At the mBJ level, Pb3Se2S in Cmcm shows a hole effective mass (harmonic mean over directions) of 0.141 mₑ.
At the rVV10 level, Na4La2TcReN8 in No. 5 (remark: doubtful) shows a hole effective mass (harmonic mean over directions) of 2.183 mₑ.
According to rev-vdW-DF2, InSbSe in No. 8 has a hole effective mass (harmonic mean over directions) of 0.455 mₑ.
At the GLLB-SC level, BeZn3SeS3 in No. 160 shows a hole effective mass (harmonic mean over directions) of 0.501 mₑ.
At the TASK level, Mg2Al3GaS4Se4 in No. 1 (remark: doubtful) shows a hole effective mass (harmonic mean over directions) of 1.574 mₑ.
According to HLE16, Al3As2Sb in No. 186 has a hole effective mass (harmonic mean over directions) of 0.289 mₑ.
At the DFT (r2SCAN) level, BaSrAg2Sb2Se6 in Pm shows a hole effective mass (harmonic mean over directions) of 0.909 mₑ, a highest zone-center phonon frequency of the computed cell of 174.6 1/cm and an energy of mixing ΔE_mix (reference states: BaAgSbSe3 and SrAgSbSe3, both in space group P21/m) of 2.942 meV atom⁻¹.
At the DFT (PBEsol) level, Na2InGaS4 in No. 82 shows a hole effective mass (harmonic mean over directions) of 0.636 mₑ, a Hill shear modulus of 10.32 GPa, a VRH Young's modulus of 27.96 GPa, a c11 of 68.10 GPa, a c12 of 28.96 GPa and a c13 of 30.41 GPa.
At the DFT (PBEsol) level, CuAg2InP2O8 in C2/m (remark: doubtful) shows a hole effective mass (harmonic mean over directions) of 8.342 mₑ.
According to optB88-vdW, W3Mo2S7Se3 in Cm has a hole effective mass (harmonic mean over directions) of 0.767 mₑ.
When ZnAs2 (monoclinic, P21/c) is measured, the hole mass is 2.45 m_e. At the DFT (r2SCAN) level, ZnAs2 in No. 33 shows a hole effective mass (harmonic mean over directions) of 0.470 mₑ and a median optical transition energy of 3.982 eV.
According to DFT (r2SCAN), Cd3Zn3Te4Se2 in No. 8 has a hole effective mass (harmonic mean over directions) of 0.233 mₑ.
According to DFT (PBEsol), Tl2ZnF4 in No. 139 has a hole effective mass (harmonic mean over directions) of 1.595 mₑ, a c11 of 75.95 GPa, a c12 of 31.74 GPa, a c13 of 30.75 GPa and a c33 of 60.32 GPa.
According to hybrid DFT (HSE06), MgHg2Se3 in Cm has a hole effective mass (harmonic mean over directions) of 0.198 mₑ.
According to AK13, Mg6NiO8 in No. 225 (remark: doubtful) has a hole effective mass (harmonic mean over directions) of 4.910 mₑ.
At the TASK level, Mg2Pb3Se3Te2 in No. 44 shows a hole effective mass (harmonic mean over directions) of 0.449 mₑ.
At the r²SCAN+D3(BJ)-ATM+SOC level, Mg2Zn3S4Se in No. 8 shows a hole effective mass (harmonic mean over directions) of 0.506 mₑ.
According to DFT (r2SCAN), RbCl2F in No. 123 (remark: doubtful) has a hole effective mass (harmonic mean over directions) of 2.368 mₑ.
At the DFT (r2SCAN) level, Nb2FePtSn2 in No. 122 shows a hole effective mass (harmonic mean over directions) of 1.085 mₑ, a Hill shear modulus of 72.40 GPa, a VRH Young's modulus of 190.3 GPa, a c11 of 277.4 GPa, a c12 of 122.9 GPa and a c13 of 114.7 GPa.
At the TASK level, a freestanding sheet of HfSeH2 in No. 166 (N = 2 layers) shows a hole effective mass (harmonic mean over directions) of 0.433 mₑ.
At the MS0 level, Na3Sr3AsSb2 in No. 189 shows a hole effective mass (harmonic mean over directions) of 0.304 mₑ.
At the DFT (PBEsol) level, PtN2 in No. 205 shows a hole effective mass (harmonic mean over directions) of 0.275 mₑ.
At the DFT (PBEsol) level, Cs2CuBrCl6 in No. 139 (remark: doubtful) shows a hole effective mass (harmonic mean over directions) of 0.463 mₑ.
According to DFT (PBEsol), Ag3Al2GaS6 in No. 157 has a hole effective mass (harmonic mean over directions) of 0.627 mₑ, a Hill shear modulus of 33.13 GPa, a VRH Young's modulus of 88.11 GPa, a highest zone-center phonon frequency of the computed cell of 420.9 1/cm, an energy of mixing ΔE_mix (reference states: AgAlS2 and AgGaS2, both in space group P3m1) of 1.613 meV atom⁻¹ and a polycrystalline Poisson's ratio ν (Hill average) of 0.330.